Calculated properties

Co3Ni5B4 (Amm2, no. 38), -1% biaxial strain parallel to (001) by GGA-PBEsol -> density of states N(E) averaged over approximately EF ± 0.4 eV 0.906 states/eV per atom, spin polarization around the Fermi energy -17.94 %, largest on-site spin moment 0.627 μB